{"formula": "C2H6/a-SiO2 with 4.1 surface Si-CH3 groups per nm²", "case": "undissociated, 0.69 molecules/nm²", "xc": "r²SCAN+rVV10", "remark": "one small patch, and a learned potential made the glass", "deformation energy of the surface [eV]": 0.00, "deformation energy of the adsorbate [eV]": 0.00, "interaction energy of the deformed adsorbate and surface [eV]": -0.31, "nonlocal dispersion term of the adsorption energy [eV]": -0.21}
{"formula": "WCl5 at the mono-H-terminated Si(111) surface, one H per topmost Si", "case": "undissociated, 0.87 molecules/nm²", "xc": "r²SCAN+rVV10", "deformation energy of the surface [eV]": 0.06, "deformation energy of the adsorbate [eV]": 0.27, "interaction energy of the deformed adsorbate and surface [eV]": -0.72, "nonlocal dispersion term of the adsorption energy [eV]": -0.39, "zero-point energy change on adsorption [eV]": 0.02, "highest harmonic wavenumber of the adsorbate [cm-1]": 403}